Task: estimate the r2SCAN+rVV10 result for P63/mmc Tl(0001)/Cmc21 MoP2(111), lattice match 4.
Answer: work of separation 1.28 J m-2, shortest nearest-neighbour distance across the interface 2.74 Å and work function of Tl minus that of MoP2 -1.17 eV

Q: What does DFT (r2SCAN) give for CdS(10-10) contacted by La?
A: The interface energy E_int is -4.66 J m-2.

Q: What does DFT (r2SCAN) give for ZnMoN2 (space group P63mc, #186)?
A: The E_form is -0.4 eV/atom.

Q: What does r2SCAN+rVV10 with HSE06 band edges give for F-43m NiMnSb(111) on R-3m Bi2Se3(0001) (remark: this method failed a lab check: a barrier's change between two metals on one substrate)?
A: The p-type Schottky barrier is 0.783 eV.

Q: What does r2SCAN+rVV10 with HSE06 band edges give for the SrF2(110)/Al(111) interface?
A: The n-type Schottky barrier is 2.76 eV.

Q: What does DFT (r2SCAN) give for W3Hf on amorphous Al2O3 (remark: a learned potential made the glass; this method failed a lab check: effective work function on HfO₂)?
A: The gate electrode EWF is 3.78 eV.

Q: What does r2SCAN+rVV10 give for I-42d CuGaS2(110)/F-43m InP(110)?
A: The work of separation is 0.569 J m-2, the shortest nearest-neighbour distance across the interface is 2.18 Å and the interface dipole barrier is 0.198 eV.

Q: What does r2SCAN+rVV10 give for Cmce Ba5Sb4(001)/Fm-3m SrSe(100)?
A: The work of separation is 0.475 J m-2, the shortest nearest-neighbour distance across the interface is 3.31 Å and the interface dipole barrier is -0.446 eV.

Task: estimate the r2SCAN+rVV10 result for Fm-3m PbSe(111)/P-3m1 CaMg2As2(0001).
Answer: work of separation 0.772 J m-2, shortest nearest-neighbour distance across the interface 2.67 Å and interface dipole barrier 0.0417 eV

Q: What does r2SCAN+rVV10 give for Fm-3m PbS(111)/R-3m RbNdO2(0001)?
A: The work of separation is 0.915 J m-2, the shortest nearest-neighbour distance across the interface is 2.28 Å and the interface dipole barrier is 4.16 eV.

Q: What does r2SCAN+rVV10 give for I4/mcm Fe2B(001)/Pna21 ZnSiN2(010)?
A: The shortest nearest-neighbour distance across the interface is 1.45 Å and the interface dipole barrier is 1.29 eV.

Task: estimate the r2SCAN+rVV10 result for Pnma PtGe(001)/P21/m In6S7(100).
Answer: shortest nearest-neighbour distance across the interface 2.23 Å and interface dipole barrier 0.239 eV